First-principles data

BiSnCuCo (11-20) (space group No. 156), 8.1 Å film / r²SCAN+rVV10 / electronic density of states near the Fermi level (within about 0.2 eV) 0.824 states/eV per atom
ZnNi2V (space group No. 123) / DFT-r2SCAN / electronic density of states near the Fermi level (within about 0.2 eV) 0.617 states/eV per atom / Fermi-surface average of v_F 3.957 10⁵ m/s
Y2ZrP3 (space group I4/mmm), (100) surface, 3.9 Å film / r²SCAN+SOC / electronic density of states near the Fermi level (within about 0.2 eV) 0.290 states/eV per atom
ZrCuP2 (100) (space group No. 129), 5.3 Å film / MS-B86bl / electronic density of states near the Fermi level (within about 0.2 eV) 0.497 states/eV per atom
Pd4Si, film, in (101) orientation,, about 9 Å thick, with Pt for the outermost Pd / DFT-r2SCAN / electronic density of states near the Fermi level (within about 0.2 eV) 0.423 states/eV per atom
Pd3Pt5 (110) (space group No. 123), 5.9 Å film / DFT-r2SCAN (remark: doubtful) / electronic density of states near the Fermi level (within about 0.2 eV) 1.807 states/eV per atom
PtTi (space group No. 62) / DFT-PBEsol / electronic density of states near the Fermi level (within about 0.2 eV) 0.726 states/eV per atom
TaCrC2 (110) (space group No. 123), 4.3 Å film / HISS / electronic density of states near the Fermi level (within about 0.2 eV) 0.129 states/eV per atom
AlTi2 (100) (space group No. 62), 10.2 Å film / DFT-HSE06 / electronic density of states near the Fermi level (within about 0.2 eV) 0.543 states/eV per atom
Zr2ScMg, film, in (110) orientation,, about 9 Å thick / DFT-r2SCAN / electronic density of states near the Fermi level (within about 0.2 eV) 1.381 states/eV per atom
Pd3Fe (space group No. 139) / WC / electronic density of states near the Fermi level (within about 0.2 eV) 0.742 states/eV per atom / Fermi-surface average of v_F 3.067 10⁵ m/s / spin polarization near the Fermi level -42.11 % / largest local spin magnetic moment μ_spin 3.263 Bohr magnetons; vs observed: Pd3Fe (Cu3Au type, Pm-3m): ordered moment 3.1 μB (for Fe, atomically ordered, neutron diffraction)
Y2GaSi2 (space group Immm) / DFT-HSE06 / electronic density of states near the Fermi level (within about 0.2 eV) 0.401 states/eV per atom
AlMn2Si, film, in (100) orientation,, about 8 Å thick (on the ordered crystal's own axes), with In for the outermost Al / DFT-r2SCAN / electronic density of states near the Fermi level (within about 0.2 eV) 0.307 states/eV per atom / spin polarization near the Fermi level -52.91 % / largest local spin magnetic moment μ_spin 3.424 Bohr magnetons
Sn4CuAuPd2 (space group No. 164) / DFT-HSE06 (remark: doubtful) / electronic density of states near the Fermi level (within about 0.2 eV) 0.315 states/eV per atom
Al7Zn2 (space group No. 162) / vdW-DF2 / electronic density of states near the Fermi level (within about 0.2 eV) 0.351 states/eV per atom
V3Mo (space group Cmcm), (010) surface, 4.2 Å film / DFT-PBEsol / electronic density of states near the Fermi level (within about 0.2 eV) 1.666 states/eV per atom
AgIrZrSc (110) (space group No. 216), 4.7 Å film / r²SCAN+SOC / electronic density of states near the Fermi level (within about 0.2 eV) 0.952 states/eV per atom
Mg3VRh4 (space group R-3m), (10-10) surface, 3.7 Å film / HISS / electronic density of states near the Fermi level (within about 0.2 eV) 0.434 states/eV per atom
RhZrHf4 (110) (space group No. 123), 9.1 Å film / DFT-r2SCAN / electronic density of states near the Fermi level (within about 0.2 eV) 0.986 states/eV per atom
Sn6InCu3Au2 (11-20) (space group No. 148), 3.7 Å film / DFT-HSE06 (remark: doubtful) / electronic density of states near the Fermi level (within about 0.2 eV) 0.224 states/eV per atom
ScNb2Si2 (space group P4/mbm), (100) surface, 17.1 Å film / HISS / electronic density of states near the Fermi level (within about 0.2 eV) 0.445 states/eV per atom
In2Sc3Mg, film, in (10-10) orientation,, about 9 Å thick ({211} on the underlying cubic axes), with Ga for the outermost In / DFT-PBEsol / electronic density of states near the Fermi level (within about 0.2 eV) 1.066 states/eV per atom
VHf2S4Se2 (space group No. 12) / rVV10 / electronic density of states near the Fermi level (within about 0.2 eV) 0.492 states/eV per atom / spin polarization near the Fermi level 85.94 % / modulus of rigidity (Hill average) 22.77 GPa / polycrystalline Young's modulus (Hill) 56.79 GPa / largest local spin magnetic moment μ_spin 1.134 Bohr magnetons / Poisson's ratio (Hill) 0.247
KZrTe2 (space group R3m) / optB88-vdW / electronic density of states near the Fermi level (within about 0.2 eV) 0.613 states/eV per atom / Fermi-surface average of v_F 3.651 10⁵ m/s